Simulation summary

Q: What does r2SCAN give for Cd4Al6MoO16 (space group I-43m, #217)?
A: The electrons per atom (filled shells, O 2p) is 5.2 and the band centre from the valence band top (filled shells, O 2p) is -1.73 eV.

Task: estimate the r2SCAN+U result for Cs2TlVF6 (space group R-3m, #166).
Answer: electrons per atom (filled shells, Cs 5p) 5.9, band centre from the valence band top (filled shells, Cs 5p) -8.06 eV, electrons per atom (filled shells, Tl 6s) 1.9, band centre from the valence band top (filled shells, Tl 6s) -3.73 eV, electrons per atom (filled shells, Tl 6p) 0.4 and band centre from the valence band top (filled shells, Tl 6p) -5.86 eV

Q: What does r2SCAN+U give for ZnNiPt2O6 (space group Cmmm)?
A: The electrons per atom (filled shells, O 2p) is 5.0 and the band centre from the valence band top (filled shells, O 2p) is -4.65 eV.

Q: What does r2SCAN give for HfRhCuZn (space group I-4m2, #119)?
A: The electrons per atom (filled shells, Hf 5d) is 3.3, the band centre from the Fermi level (filled shells, Hf 5d) is -2.97 eV, the electrons per atom (filled shells, Rh 4d) is 8.5, the band centre from the Fermi level (filled shells, Rh 4d) is -3.00 eV, the electrons per atom (filled shells, Cu 3d) is 9.7 and the band centre from the Fermi level (filled shells, Cu 3d) is -3.80 eV.

Task: estimate the r2SCAN result for La2PdZn5 (space group Cmcm, #63).
Answer: electrons per atom (filled shells, La 5d) 2.7, band centre from the Fermi level (filled shells, La 5d) -2.07 eV, electrons per atom (filled shells, La 4f) 0.2, band centre from the Fermi level (filled shells, La 4f) -1.50 eV, electrons per atom (filled shells, Pd 4d) 9.4 and band centre from the Fermi level (filled shells, Pd 4d) -3.09 eV

Q: What does r2SCAN give for gadolinium monosilicide (space group Pnma, #62)?
A: The electrons per atom (filled shells, Gd 5d) is 2.3, the band centre from the Fermi level (filled shells, Gd 5d) is -2.02 eV, the electrons per atom (filled shells, Gd 4f) is 7.0, the band centre from the Fermi level (filled shells, Gd 4f) is -5.12 eV, the electrons per atom (filled shells, Si 3p) is 2.9 and the band centre from the Fermi level (filled shells, Si 3p) is -2.88 eV.

Task: estimate the r2SCAN+rVV10 result for LiPbInCl6 (space group P-31c, #163).
Answer: electrons per atom (filled shells, Cl 3p) 5.5 and band centre from the valence band top (filled shells, Cl 3p) -1.76 eV

Q: What does r2SCAN give for La5Ni2Au2 (space group Cmce, #64)?
A: The electrons per atom (filled shells, Au 5d) is 9.5 and the band centre from the Fermi level (filled shells, Au 5d) is -4.96 eV.

Q: What does r2SCAN give for Li2HgO2 (space group I4/mmm, #139)?
A: The electrons per atom (filled shells, Hg 5d) is 9.6, the band centre from the valence band top (filled shells, Hg 5d) is -7.20 eV, the electrons per atom (filled shells, O 2p) is 5.2 and the band centre from the valence band top (filled shells, O 2p) is -1.93 eV.

Q: What does r2SCAN+U give for Co2FeV3(PO4)6 (space group P1, #1)?
A: The electrons per atom (filled shells, P 3p) is 1.0, the band centre from the valence band top (filled shells, P 3p) is -6.94 eV, the electrons per atom (filled shells, O 2p) is 5.0 and the band centre from the valence band top (filled shells, O 2p) is -4.74 eV.

Task: estimate the r2SCAN result for La2RuCu3 (space group Cm, #8).
Answer: electrons per atom (filled shells, La 5d) 2.3, band centre from the Fermi level (filled shells, La 5d) -2.31 eV, electrons per atom (filled shells, La 4f) 0.2, band centre from the Fermi level (filled shells, La 4f) -1.67 eV, electrons per atom (filled shells, Ru 4d) 7.6 and band centre from the Fermi level (filled shells, Ru 4d) -1.61 eV

Q: What does r2SCAN give for La3Ir2Pt2Si4 (space group Immm, #71)?
A: The electrons per atom (filled shells, Pt 5d) is 8.9, the band centre from the Fermi level (filled shells, Pt 5d) is -3.79 eV, the electrons per atom (filled shells, Si 3p) is 2.9 and the band centre from the Fermi level (filled shells, Si 3p) is -3.54 eV.

Task: estimate the r2SCAN result for Mg2Ni2Ga (space group C2/c, #15).
Answer: electrons per atom (filled shells, Ni 3d) 9.0, band centre from the Fermi level (filled shells, Ni 3d) -1.76 eV, electrons per atom (filled shells, Ga 4s) 1.5, band centre from the Fermi level (filled shells, Ga 4s) -6.84 eV, electrons per atom (filled shells, Ga 4p) 3.1 and band centre from the Fermi level (filled shells, Ga 4p) -3.34 eV

Q: What does r2SCAN give for CaPdPb (space group Pnma, #62)?
A: The electrons per atom (filled shells, Pd 4d) is 9.5, the band centre from the Fermi level (filled shells, Pd 4d) is -2.94 eV, the electrons per atom (filled shells, Pb 6s) is 1.7, the band centre from the Fermi level (filled shells, Pb 6s) is -8.89 eV, the electrons per atom (filled shells, Pb 6p) is 3.2 and the band centre from the Fermi level (filled shells, Pb 6p) is -2.35 eV.

Task: estimate the r2SCAN result for Tl3AgBe2F8 (space group P-3m1, #164).
Answer: electrons per atom (filled shells, F 2p) 5.6 and band centre from the valence band top (filled shells, F 2p) -3.18 eV

Q: What does r2SCAN give for Yb3GaC (space group Pm-3m, #221)?
A: The electrons per atom (filled shells, Yb 5d) is 1.7, the electrons per atom (filled shells, Yb 4f) is 13.5, the band centre from the Fermi level (filled shells, Yb 4f) is -0.70 eV, the electrons per atom (filled shells, Ga 4s) is 1.0, the band centre from the Fermi level (filled shells, Ga 4s) is -5.68 eV and the electrons per atom (filled shells, Ga 4p) is 2.2.

Q: What does r2SCAN give for Mo2IrPd (space group Pmm2, #25)?
A: The electrons per atom (filled shells, Mo 4d) is 5.2, the band centre from the Fermi level (filled shells, Mo 4d) is -2.66 eV, the electrons per atom (filled shells, Ir 5d) is 7.8, the band centre from the Fermi level (filled shells, Ir 5d) is -3.43 eV, the electrons per atom (filled shells, Pd 4d) is 9.1 and the band centre from the Fermi level (filled shells, Pd 4d) is -4.07 eV.

Q: What does r2SCAN give for V2Ru3Pd3 (space group Pmmm, #47)?
A: The electrons per atom (filled shells, V 3d) is 3.8, the band centre from the Fermi level (filled shells, V 3d) is -2.25 eV, the electrons per atom (filled shells, Ru 4d) is 7.3, the band centre from the Fermi level (filled shells, Ru 4d) is -2.72 eV, the electrons per atom (filled shells, Pd 4d) is 9.1 and the band centre from the Fermi level (filled shells, Pd 4d) is -3.96 eV.

Task: estimate the r2SCAN+rVV10 result for K5PdAuO2 (space group P4/mmm).
Answer: electrons per atom (filled shells, K 3p) 5.9, band centre from the valence band top (filled shells, K 3p) -14.57 eV, electrons per atom (filled shells, Pd 4d) 9.2, band centre from the valence band top (filled shells, Pd 4d) -1.55 eV, electrons per atom (filled shells, Au 5d) 9.9 and band centre from the valence band top (filled shells, Au 5d) -4.14 eV

Q: What does r2SCAN give for Hf3NbZn12 (space group P4/mmm, #123)?
A: The electrons per atom (filled shells, Hf 5d) is 4.1, the band centre from the Fermi level (filled shells, Hf 5d) is -1.78 eV, the electrons per atom (filled shells, Nb 4d) is 5.3, the band centre from the Fermi level (filled shells, Nb 4d) is -1.59 eV, the electrons per atom (filled shells, Zn 3d) is 9.9 and the band centre from the Fermi level (filled shells, Zn 3d) is -7.12 eV.

Q: What does r2SCAN give for Ca2La (space group Cmcm)?
A: The electrons per atom (filled shells, La 5d) is 2.6, the band centre from the Fermi level (filled shells, La 5d) is -0.89 eV, the electrons per atom (filled shells, La 4f) is 0.1 and the band centre from the Fermi level (filled shells, La 4f) is -0.62 eV.

Q: What does r2SCAN give for KLiMnS2 (space group I-4m2, #119)?
A: The electrons per atom (filled shells, K 3p) is 6.0, the band centre from the valence band top (filled shells, K 3p) is -13.93 eV, the electrons per atom (filled shells, Mn 3d) is 5.4, the band centre from the valence band top (filled shells, Mn 3d) is -2.43 eV, the electrons per atom (filled shells, S 3p) is 5.2 and the band centre from the valence band top (filled shells, S 3p) is -2.52 eV.

Task: estimate the r2SCAN+rVV10 result for Ba6TlSb2I3 (space group C2/m).
Answer: electrons per atom (filled shells, Ba 5p) 6.0, band centre from the valence band top (filled shells, Ba 5p) -14.34 eV, electrons per atom (filled shells, Tl 6s) 1.7, band centre from the valence band top (filled shells, Tl 6s) -6.19 eV, electrons per atom (filled shells, Tl 6p) 3.2 and band centre from the valence band top (filled shells, Tl 6p) -0.57 eV

Q: What does r2SCAN give for Zn2InGa6 (space group P4/mmm, #123)?
A: The electrons per atom (filled shells, Zn 3d) is 9.9, the band centre from the Fermi level (filled shells, Zn 3d) is -7.77 eV, the electrons per atom (filled shells, In 5s) is 1.6, the band centre from the Fermi level (filled shells, In 5s) is -4.52 eV, the electrons per atom (filled shells, In 5p) is 2.0 and the band centre from the Fermi level (filled shells, In 5p) is -3.50 eV.

Q: What does r2SCAN give for Fe3Co4Al (space group P4/mmm, #123)?
A: The electrons per atom (filled shells, Fe 3d) is 6.6, the band centre from the Fermi level (filled shells, Fe 3d) is -3.38 eV, the electrons per atom (filled shells, Co 3d) is 7.8, the band centre from the Fermi level (filled shells, Co 3d) is -2.56 eV, the electrons per atom (filled shells, Al 3p) is 2.8 and the band centre from the Fermi level (filled shells, Al 3p) is -4.03 eV.

Task: estimate the r2SCAN+U result for NiV2O6·4H2O (space group C2/c, #15).
Answer: electrons per atom (filled shells, Ni 3d) 8.1, band centre from the valence band top (filled shells, Ni 3d) -2.10 eV, electrons per atom (filled shells, V 3d) 2.9, band centre from the valence band top (filled shells, V 3d) -3.40 eV, electrons per atom (filled shells, O 2p) 4.9 and band centre from the valence band top (filled shells, O 2p) -2.93 eV

Task: estimate the r2SCAN+rVV10 result for stannous carbonate (space group Pnma, #62).
Answer: electrons per atom (filled shells, Sn 5s) 1.8, band centre from the valence band top (filled shells, Sn 5s) -3.35 eV, electrons per atom (filled shells, Sn 5p) 1.0, band centre from the valence band top (filled shells, Sn 5p) -3.39 eV, electrons per atom (filled shells, C 2p) 1.4 and band centre from the valence band top (filled shells, C 2p) -6.75 eV

Task: estimate the r2SCAN result for PtSO4 (space group P42/m).
Answer: electrons per atom (filled shells, Pt 5d) 8.4, band centre from the valence band top (filled shells, Pt 5d) -1.41 eV, electrons per atom (filled shells, S 3p) 1.2, band centre from the valence band top (filled shells, S 3p) -8.18 eV, electrons per atom (filled shells, O 2p) 4.8 and band centre from the valence band top (filled shells, O 2p) -5.07 eV

Q: What does r2SCAN+rVV10 give for RbKGe2Br6 (space group C2/c)?
A: The electrons per atom (filled shells, Rb 4p) is 6.0, the band centre from the valence band top (filled shells, Rb 4p) is -10.05 eV, the electrons per atom (filled shells, K 3p) is 6.0, the band centre from the valence band top (filled shells, K 3p) is -12.79 eV, the electrons per atom (filled shells, Ge 4s) is 1.8 and the band centre from the valence band top (filled shells, Ge 4s) is -6.01 eV.

Q: What does r2SCAN+rVV10 give for Ca2SnBi4 (space group I4/mmm, #139)?
A: The electrons per atom (filled shells, Bi 6p) is 3.6 and the band centre from the Fermi level (filled shells, Bi 6p) is -2.50 eV.

Q: What does r2SCAN+rVV10 give for C14H13NO4 (space group Pc, #7)?
A: The electrons per atom (filled shells, N 2p) is 3.5 and the band centre from the valence band top (filled shells, N 2p) is -5.79 eV.

Q: What does r2SCAN give for AgCuHgSnS4 (space group I-4, #82)?
A: The electrons per atom (filled shells, Sn 5s) is 1.2, the band centre from the Fermi level (filled shells, Sn 5s) is -9.05 eV, the electrons per atom (filled shells, Sn 5p) is 1.9, the electrons per atom (filled shells, S 3p) is 4.8 and the band centre from the Fermi level (filled shells, S 3p) is -3.65 eV.